First-principles data

* AlN, aluminum-site germanium adjacent to aluminum-site beryllium, charge -1, spin 1/2, about Cs symmetry, nucleus: N with 3 Al at 1.86 to 1.89 Å and 1 Ge at 2.00 Å, 2.0 Å from the atom with the most spin, mean of 2 alike: DD-PBE0 on HSE06 geometries (remark: this charge is never the stable one) ¹⁴N isotropic hyperfine coupling constant 79.5 MHz, nitrogen-14 anisotropic hyperfine parameter (A∥ − a)/2 6.08 MHz, ¹⁴N nuclear quadrupole coupling constant 1.40 MHz, spin-up minus spin-down electron count in the atom's Voronoi cell 0.144 electrons
* the gas-phase protolysis SiH3CH3 + H2 → SiH4 + CH4: transition-state theory with Eckart tunneling on PW6B95-D3(BJ)//ωB97X-D3(BJ) (remark: the same calculation in ωB97M-V missed its lab check on rates) log₁₀ of the rate coefficient in cm³ molecule⁻¹ s⁻¹ at 100 °C in the high-pressure limit -52.7, log₁₀ of the rate coefficient in cm³ molecule⁻¹ s⁻¹ at 200 °C in the high-pressure limit -44.5, log₁₀ of the rate coefficient in cm³ molecule⁻¹ s⁻¹ at 300 °C in the high-pressure limit -38.8, log₁₀ of the rate coefficient in cm³ molecule⁻¹ s⁻¹ at 400 °C in the high-pressure limit -34.8
* NbAl3 (space group I4/mmm), niobium-site nickel: r2SCAN QTAIM atomic charge q(Ni) -1.08 e, local magnetic moment on Ni 0 μB, defect relaxation volume -5.6 Å3, closest Ni-Al contact 2.59 angstrom
* B on Si's site with added H near the interface of nitrided SiO2 on the polar faces of 4H-SiC, d = 3.7 Å into 4H-SiC, interface 1, 4H-SiC (0001) (Si face)/nitrided SiO2: HSE06 (remark: one site in one model; not checked against measurements) defect passivation energy (products minus reactants) for a molecular H2 reservoir, with E_F midway between the VBM and CBM of 4H-SiC -1.01 eV
* amorphous InGaZnO4, O atom (bonded to 2 In, 1 Ga and 1 Zn; 3.46 Å from the defect) at an O vacancy (charge +2; the missing O was bonded to 1 In, 1 Ga and 2 Zn; nearest metals Zn at 1.9 Å, Ga at 2.0 Å, Zn at 2.4 Å, In at 2.5 Å and Ga at 3.2 Å): r2SCAN (remark: not checked against measurements; a learned potential made the glass; without the cell's charged background, about 0.2 eV higher per unit of positive charge; with the core hole its sign may differ) initial-state O 1s binding energy relative to the average for oxygen in the defect-free film 0.13 eV, ΔE_B(O 1s, initial state) with respect to the same site in the defect-free cell -0.27 eV
* gaseous Mo(NCMe)2⁺, sextet, rearranged, cation of: bis(acetonitrile)molybdenum: ωB97X-D3(BJ) Mo-N distance (min.) 2.151 angstrom
* WC (space group P-6m2), WC prototype, tensile loading in the [2-1-10] direction at fixed hydrostatic pressure P = 4 GPa, other stresses relaxed, stress and strain referenced to equilibrium at P: r2SCAN enthalpy change ΔH at a tensile strain of 1% 2.0 meV atom⁻¹, enthalpy change ΔH at a tensile strain of 2.5% 12.4 meV atom⁻¹, enthalpy change ΔH at a tensile strain of 5% 46.8 meV atom⁻¹, enthalpy change ΔH at a tensile strain of 7.5% 99.2 meV atom⁻¹, enthalpy change ΔH at a tensile strain of 10% 167.1 meV atom⁻¹, enthalpy change ΔH at a tensile strain of 12.5% 246.6 meV atom⁻¹
* Si-O bond cleavage of SiF2-O in ring SiF2O(SiH2O) (strained-SiO2 cluster model) by H2O with H3PO4 assistance, in aqueous solution, 3 additional explicit waters, etchant concentration 1 mol/L, associative mechanism, alternative to the lowest-energy path located: ωB97M-V/C-PCM//B3LYP-D4 (remark: this method missed its lab check; rough, as a constrained structure stands in for a saddle) ΔG‡ at 25 °C (maximum rise in G from the reactants or any prior minimum) 29.3 kJ/mol